[optB88-vdW on rev-vdW-DF2 geometries] bare tetragonal SrTiO3(001), TiO2-ended, ordered monolayer of the amine C18H39N (R-NH2 → RNH2*, R = octadecyl), 4.95 molecules per nm², 3 per cell (remark: this kind of calculation missed its lab check; such changes were mostly too negative): ΔWF upon coating (vacuum-level offset, band bending not included) = -2.68 eV
[r²SCAN with half a core hole] amorphous Ga-Zn mixed oxide with a molar Ga-to-Zn ratio of 1:2, O atom (neighbours Zn at 1.86 Å (which has 3 O), Ga at 1.87 Å (4 O), Ga at 1.97 Å (4 O); 2.21 Å from the defect) at an O vacancy (charge +2; the missing O was bonded to 1 Ga and 3 Zn; nearest metals Ga at 2.1 Å, Zn at 2.2 Å, Zn at 2.4 Å, Zn at 3.1 Å and Zn at 3.1 Å), 1 eV broadening, energy scale calibrated to ZnO's measured peak (remark: not checked against measurements; a learned potential made the glass): O K-edge σ_abs at peak 1 of 2 = 1.22 Mb, oxygen K-edge photoabsorption cross section at peak 2 of 2 = 0.54 Mb